## substitutional Cu on the Ni sublattice at the NiAl(110)/N-terminated wurtzite AlN(000-1) coincidence interface, substituting for Ni 2.8 Å from the interface plane, one solute atom per 0.93 nm², matched at 8:11 surface cells, rotated by 12.4°, AlN strained by 3.7% and -2.7%
r2SCAN results
remark: not checked against measurements; an idealized interface, with no sites tried inside the AlN
impurity segregation energy with respect to a substitutional lattice site in bulk NiAl (negative if bound): -0.52 eV